formula & system & method & remark & result \\
\hline
Si dangling bond (backed by three O) with added O near the interface of nitrided SiO2 on Si(001) & in the amorphous SiO$_{2}$, 5.9 Å away from interface 1 & HSE06 & one site in one model; the passivant also bonds to other atoms & total spin magnetisation in charge state -1 0.00 μ_B; distance from the O atom to its nearest bonded neighbor, Si, in the -1 charge state 1.578 angstrom; intrinsic atomic orbital (IAO) partial charge of O in charge state -1 -0.95 e \\
V_O–N complex near the a-SiO$_{2}$/a-InGaZnO$_{4}$ interface & in the amorphous InGaZnO$_{4}$, 0.8 Å away from interface 1 & HSE06 & one site in one model & total spin magnetisation in charge state +5 0.00 μ_B; distance from the N atom to its nearest bonded neighbor, O, in the +5 charge state 1.216 angstrom; intrinsic atomic orbital (IAO) partial charge of N in charge state +5 0.36 e \\
C dangling bond (backed by three Si, a C adatom over a second-layer C) with P in place of the C near the interface of SiO2 on the polar faces of 4H-SiC & 0.4 Å into a-SiO$_{2}$ from interface 1 (a-SiO$_{2}$ on Si-face (0001) 4H-SiC) & HSE06 & one site in one model & total spin magnetisation in charge state -1 1 μ_B; distance from the P atom to its nearest bonded neighbor, Si, in the -1 charge state 2.265 angstrom; intrinsic atomic orbital (IAO) partial charge of P in charge state -1 -0.40 e; max. Hirshfeld spin per atom (Si, q = -1) 0.36 μ_B \\
Y substituting for Mo adjacent to V_Se in free-standing monolayer 2H-MoSe$_{2}$ & - & HSE06 & may be a broken-symmetry spin state; such sites, shapes and spins missed their lab check & net magnetic moment from spin at q = 0 1 μ_B; net magnetic moment from spin at q = -1 0.0 μ_B; net magnetic moment from spin at q = -2 1 μ_B \\
one P atom on free-standing monolayer 1H-MoS$_{2}$ lacking two S atoms, one from each face and as near each other as possible & in its as-landed position & rev-vdW-DF2 on r²SCAN+rVV10 geometries & - & total magnetic moment 1 μ_B \\
interstitial H near the interfaces of the Hf$_{0.5}$Zr$_{0.5}$O$_{2}$/SiO$_{2}$ stack on Si(001) & 3.1 Å into the amorphous Hf0.5Zr0.5O2 from interface 2, the first interface of SiO2 with Hf0.5Zr0.5O2, bonded to 1 O at charge +1, bonded to 2 Hf + 1 Zr at charge -1 & HSE06 & one site in one model & total spin magnetisation in charge state -1 0.00 μ_B; distance from the H atom to its nearest bonded neighbor, Zr, in the -1 charge state 1.844 angstrom; intrinsic atomic orbital (IAO) partial charge of H in charge state -1 -0.17 e \\
near-interface Ge DB (three Ge back bonds) with extra Cl in SiO$_{2}$/Ge(001) & Ge side of interface 2, d = 1.0 Å & HSE06 & one site in one model & total spin magnetisation in charge state 0 0.00 μ_B; distance from the Cl atom to its nearest bonded neighbor, Ge, in the 0 charge state 2.148 angstrom; intrinsic atomic orbital (IAO) partial charge of Cl in charge state 0 -0.22 e \\
N_O with added H near the a-Al$_{2}$O$_{3}$/a-InGaZnO$_{4}$ interface & in the amorphous InGaZnO$_{4}$, 6.6 Å away from interface 2 & HSE06 & one site in one model; the passivant doesn't stay bonded at the defect; its depth differs with its charge & total spin magnetisation in charge state +6 0.00 μ_B \\
an In dangling bond (backed by two P and one O) near the interface of HfO2 on In-terminated InP(001) & 1.0 Å into the InP from interface 2, the lower cation-terminated (001) face of InP against HfO2 & HSE06 & one site in one model; the carrier is trapped on other atoms nearby; a charge may be bound only by the small cell & total spin magnetisation in charge state 0 1 μ_B; distance from the In atom to its nearest bonded neighbor, O, in the 0 charge state 2.112 angstrom; intrinsic atomic orbital (IAO) partial charge of In in charge state 0 0.75 e; max. Hirshfeld spin per atom (In, q = 0) 0.23 μ_B \\
V_Si plus added H close to the interface between Si$_{4}$O$_{5}$N$_{2}$ and Si(001) & Si side of interface 1, d = 1.0 Å & HSE06 & one site in one model; the defect moves or rebonds away from this site & total spin magnetisation in charge state -1 0.00 μ_B; distance from the H atom to its nearest bonded neighbor, Si, in the -1 charge state 1.486 angstrom; intrinsic atomic orbital (IAO) partial charge of H in charge state -1 -0.04 e \\
Zn_Hf defect near the interface between amorphous HfO$_{2}$ and the amorphous InGaZn$_{4}$O$_{7}$ beneath it & a-HfO$_{2}$ side, 2.5 Å from interface 1, site with 7 O nearest neighbors & HSE06 & one site in one model & total spin magnetisation in charge state +2 0.00 μ_B; distance from the Zn atom to its nearest bonded neighbor, O, in the +2 charge state 1.955 angstrom; intrinsic atomic orbital (IAO) partial charge of Zn in charge state +2 1.52 e \\
interstitial H near the interface of orthorhombic HfO2(100) on amorphous SiO2 & 0.9 Å into the amorphous SiO2 from interface 1, bonded to 1 O at charge +1, bonded to 1 Si at charge -1 & HSE06 & one site in one model & total spin magnetisation in charge state -1 0.00 μ_B; distance from the H atom to its nearest bonded neighbor, Si, in the -1 charge state 1.480 angstrom; intrinsic atomic orbital (IAO) partial charge of H in charge state -1 -0.16 e \\
missing O atom with 2 H atoms added, near the boundary of amorphous HfO$_{2}$ on amorphous Al$_{2}$O$_{3}$ & in the amorphous Al$_{2}$O$_{3}$, 0.1 Å away from interface 1 & HSE06 & one site in one model & total spin magnetisation in charge state +1 1 μ_B; max. Hirshfeld spin per atom (Hf, q = +1) 0.35 μ_B \\
V_O carrying 2 extra H atoms near the Al$_{2}$O$_{3}$/Ge(001) heterointerface & 0.4 Å into amorphous Al$_{2}$O$_{3}$ from interface 1, the upper Ge(001) face against Al$_{2}$O$_{3}$ & HSE06 & one site in one model; the passivant doesn't stay bonded at the defect & total spin magnetisation in charge state 0 0.00 μ_B \\